First-principles data

DFT (r2SCAN) predicts that SnGaLiF6 (R3) has a total magnetic moment per atom of 0.00 μB per atom.

DFT (PBE) predicts that LiSi2B (P42/ncm) has a computed band gap of 0.00 eV.

HSEsol gives CuPS3 (C2/m) a V/N of 20.7 A^3/atom.

r2SCAN+rVV10 predicts that UO3 (P63/mmc) has a ΔEf of -2.69 eV/atom. When UO3 (orthorhombic) is measured, the formation enthalpy is -1223.8 kJ/mol (298 K).

DFT (r2SCAN) predicts that HfNiSi (Pnma) has a V/N of 14.4 A^3/atom.

r2SCAN+rVV10 gives LaBr2F (P63/mmc) a total magnetic moment per atom of 0.00 μB per atom.

r2SCAN+rVV10 predicts that RuOCl2F (P42/mnm) has an energy relative to the most stable decomposition products of 31 meV atom⁻¹.

r2SCAN+U predicts that MnNaCs2F6 (C2/m) has a crystallographic density Dx of 4.42 g cm⁻³ and an energy relative to the most stable decomposition products of -6 meV atom⁻¹.

r2SCAN+rVV10 predicts that Tc2NaTe2I (Imm2) has a total magnetic moment per atom of 0.00 μB per atom.

hybrid DFT (HSE06) gives NbLi2CsS4 (I-42m) a computed minimum vertical gap between the valence and conduction bands of 3.06 eV.

r2SCAN+U gives AcMnO3 (Imma) a ΔEf of -3.02 eV/atom.

DFT (r2SCAN) gives Pr2MgO4 (Pbam) a V/N of 14.1 A^3/atom.